DFT results

When a (100) slab of Sr-Au-Zn-Ga compound SrAu2ZnGa (No. 119) (10.7 Å film) is calculated with r2SCAN, the density of states N(E) averaged over approximately E_F ± 0.2 eV is 0.520 states/eV per atom.

We ran r2SCAN on the (11-20) surface of BaPdNiZn (R3m) (6.5 Å film) and found that its workfunction is 3.10 eV.

When a slab cut parallel to the (001) plane of Sr-Ni-In compound SrNi2In2 (about 10 Å thick (on the ordered crystal's own axes), with Sn for the outermost In) is calculated with HSE06, the computed VBM–CBM gap is 0.00 eV.

We ran PBEsol on Gd2Pd4SiGe3 (No. 38) and found that its density is 9.259 g/cm³, its ⟨d_NN⟩ is 2.558 Å, its cell length a is 5.940 Å, its b is 5.923 Å, its cell parameter along the c axis is 10.05 Å and its mean Si–neighbor distance (5 nearest neighbors) is 2.402 Å.

We ran r2SCAN on Co substituting for Ir (9-fold site) in Ir5Sn7 (I4mm) (1 in 15) and found that its cell length a is 8.556 Å, its cell parameter along the c axis is 6.474 Å, its ⟨d_NN⟩ (dopant site, 9-fold coordination) is 2.708 Å and its change in average atomic volume is -0.937 %.

When Ba2MgAu6Si (barium magnesium gold silicide) (No. 166) is calculated with optPBE-vdW, the density of states N(E) averaged over approximately E_F ± 0.4 eV is 0.401 states/eV per atom.

When a (100) slab of ordered In0.8Ga0.2N (No. 44) (5.2 Å film) is calculated with SOGGA (remark: doubtful: it includes the strain energy of another functional's geometry), the surface energy σ is 1.56 J/m².

When a neutral Ca vacancy in Ca2BiO4 (calcium bismuth oxide) (No. 227) (56-atom cell, from the pure elements) is calculated with PBEsol+D3(BJ) (remark: doubtful: it includes the strain energy of another functional's geometry), the defect formation enthalpy ΔH_f is 7.26 eV.

When a neutral Al-on-Ru antisite defect (next to 6 Al, 6 Ru and 2 Ta) in Ta-Ru-Al compound TaRu5Al4 (No. 2) (30-atom cell) is calculated with mBEEF, the density of states N(E) averaged over approximately E_F ± 0.4 eV is 0.375 states/eV per atom.

We ran PBEsol on YSc3Ni4 (R-3m) and found that its average volume per atom is 16.1 Å³/atom.

We ran HISS+SOC on a freestanding sheet of PtPdTe3S (No. 156) (1 layer) (remark: doubtful: the average over energy may be far from the value at the Fermi level itself, and can even change the other way) and found that its density of states N(E) averaged over approximately E_F ± 0.2 eV is 0.414 states/eV per atom.

We ran LDA on a neutral Cu interstitial in Cd3HgZn2Te6 (cadmium mercury zinc telluride) (No. 156) (36-atom cell) and found that its computed ε(lowest unoccupied) − ε(highest occupied) is 0.000 eV.

When Hf2ZrN2 (hafnium zirconium nitride) (No. 160) is calculated with PET-OMat-S (machine-learned potential) (remark: without LO-TO splitting), the maximum zone-center phonon frequency (no LO-TO splitting) is 472 cm^-1.

We ran HSE12s on In2MnHfTiS6 (No. 5) and found that its total magnetic moment per atom is 0.45 Bohr magnetons per atom.

We ran r2SCAN on a neutral Mg-on-In antisite defect in Mg-Pd-In compound MgPd3In3 (No. 166) (28-atom cell) and found that its density of states N(E) averaged over approximately E_F ± 0.4 eV is 0.374 states/eV per atom.

We ran r2SCAN+D3(BJ)-ATM on a (001) slab of RbNaCdO2 (rubidium sodium cadmium oxide) (No. 15) (4.8 Å film) and found that its surface energy σ is 0.53 J/m².